First-principles data

formula, symmetry, theory, calculated band gap with all the Na removed [eV]
Na2BaMnP2O8, "P-3m1, #164", r²SCAN+U, 2.43